First-principles data

* an isolated pair of neutral As and Sr atoms, lowest electronic state found, relative to the separate atoms: scalar-relativistic PBE0 (remark: not checked against measurements) interaction energy (2.2 Å apart) 0.244 eV, interaction energy (2.4 Å apart) -0.610 eV
* substitutional S on Al sites at the RuAl(110)/3C-SiC(111) interface (Si-terminated SiC), 1.64 nm² of interface per solute atom, surface cell ratio 13:20, relative rotation 16.1°, residual SiC strain 0.8% / -1.3%: r2SCAN (remark: this method missed its lab check; an idealized interface, with no sites tried inside the SiC; the host has moments that may be an artifact; includes a transfer of charge that parted faces wouldn't have) Rice-Wang change in the work of separation per solute atom (negative if embrittling) (solute on the SiC fracture surface) 0.35 eV, change in the work of separation per area (solute on the SiC fracture surface) 0.03 J/m²
* C (Fd-3m), Sb on C's site, net spin 0 μB at charge +1 and 1 μB at charge 0: r2SCAN (remark: one charge would lose its carrier to a band; depends on the cell's size; such values missed their lab check) relaxation energy (charge +1, from the geometry of charge 0) 0.08 eV, Huang Rhys factor (charge +1, from the geometry of charge 0) 1.9, effective phonon energy (charge +1, along the +1/0 configuration coordinate) 43 meV, relaxation energy (charge 0, from the geometry of charge +1) 0.02 eV, Huang Rhys factor (charge 0, from the geometry of charge +1) 0.68, effective phonon energy (charge 0, along the +1/0 configuration coordinate) 29 meV
* Be-alloyed rock-salt MgO containing 2 Be in place of Mg per 16 formula units, one quasi-random supercell, film orientation: (001), biaxial strain: +1%, space group: P1, pseudocubic axes: a ≤ b: LDA (remark: not checked against measurements; includes local shifts around the defects) mean polar displacement of Mg along a 0.028 Å, mean polar displacement of Mg along b 0.013 Å, mean polar displacement of Mg along c 0.023 Å, ionic polarization from formal charges 19.2 μC/cm²